Computed values

Ta2MoGa2 (P4/mbm) by WC => density of states within about 0.2 eV of the Fermi level 0.296 states/eV per atom